Task: estimate the HSE06 (partly with r²SCAN force constants) + T-matrix and Boltzmann transport result for copper in an interstitial position (Cu_i) in cubic diamond (carbon) (charge +1, no free-carrier scattering, 1e20 defects/cm³) (remark: the same calculation in r2SCAN missed its lab check on dopants that give free carriers; may not be converged in the phonon mesh; from a small supercell, whose images affect the defect strongly).
Answer: LTC at 300 K with the defect modelled as massless and altering only the interatomic force constants 392 W m⁻¹ K⁻¹

Task: estimate the r²SCAN + T-matrix and Boltzmann transport result for yttrium on the indium site (Y_In) in IGZO (ZnInGaO4) in R3m (ordered model, neutral, 1e20 defects/cm³, averaged over directions) (remark: this method missed its lab check; the real, disordered material conducts heat much less well).
Answer: phonon thermal conductivity at 300 K with the defect's mass mismatch but unchanged force constants 24.5 W m⁻¹ K⁻¹ and lattice thermal conductivity at 300 K with defect scattering from force-constant changes only 24.0 W m⁻¹ K⁻¹

Q: What does HSE06 (partly with r²SCAN force constants) + T-matrix and Boltzmann transport give for fluorine in an interstitial position (F_i) in elemental silicon (Si) (charge -1, no free-carrier scattering, 1e20 defects/cm³) (remark: the same calculation in r2SCAN missed its lab check on dopants that give free carriers)?
A: The LTC at 300 K with the defect modelled as massless and altering only the interatomic force constants is 124 W m⁻¹ K⁻¹.

Q: What does r²SCAN + T-matrix and Boltzmann transport give for magnesium in an interstitial position (Mg_i) in gallium mononitride (GaN) (charge +2, no free-carrier scattering, 1e20 defects/cm³) (remark: this method missed its lab check on dopants that give free carriers; the defect's scattering is probably a little low)?
A: The 300 K lattice thermal conductivity k⊥c is 124 W m⁻¹ K⁻¹ and the κL ∥ c at 300 K is 119 W m⁻¹ K⁻¹.

Task: estimate the PBEsol (partly with r²SCAN force constants) + T-matrix and Boltzmann transport result for the Ga vacancy in α-gallium sesquioxide in R-3c (charge -3, no free-carrier scattering, 1e20 defects/cm³, averaged over directions) (remark: the same calculation in r2SCAN missed its lab check on dopants that give free carriers; the defect's scattering is probably a little low; the change in the bonds probably reaches beyond the atoms calculated; a lower structure may have been missed; this charge state may not be the stable one).
Answer: κ_lat at 300 K with boundary scattering (L = 20 nm) 4.88 W m⁻¹ K⁻¹, κ_lat at 300 K with boundary scattering (L = 100 nm) 7.16 W m⁻¹ K⁻¹ and κ_lat at 300 K with boundary scattering (L = 1000 nm) 10.3 W m⁻¹ K⁻¹

Q: What does HSE06 (partly with r²SCAN force constants) + T-matrix and Boltzmann transport give for magnesium on the zinc site (Mg_Zn) in zinc monoselenide (ZnSe) (neutral, 1e20 defects/cm³) (remark: the same calculation in r2SCAN missed its lab check)?
A: The phonon thermal conductivity at 300 K with the defect's mass mismatch but unchanged force constants is 16.2 W m⁻¹ K⁻¹ and the lattice thermal conductivity at 300 K with defect scattering from force-constant changes only is 16.8 W m⁻¹ K⁻¹.

Q: What does PBEsol (partly with r²SCAN force constants) + T-matrix and Boltzmann transport give for strontium on the silicon site (Sr_Si) in 3C-carborundum (charge +2, 2 unpaired electrons, no free-carrier scattering, 1e20 defects/cm³) (remark: the same calculation in r2SCAN missed its lab check on dopants that give free carriers; the defect's scattering is probably a little low; leaves out scattering by the defect's spin or reorientation; may not be converged in the phonon mesh; from a small supercell, whose images affect the defect strongly)?
A: The lattice thermal conductivity at 300 K with defect scattering from force-constant changes only is 141 W m⁻¹ K⁻¹.

Task: estimate the r²SCAN + T-matrix and Boltzmann transport result for interstitial Cu in zinc-blende GeSi in F-43m (ordered model, charge +1, no free-carrier scattering, 1e20 defects/cm³) (remark: this method missed its lab check on dopants that give free carriers; the real, disordered material conducts heat much less well; rough, as an atom is too loosely held to be harmonic).
Answer: LTC at 300 K with the defect modelled as massless and altering only the interatomic force constants 82.2 W m⁻¹ K⁻¹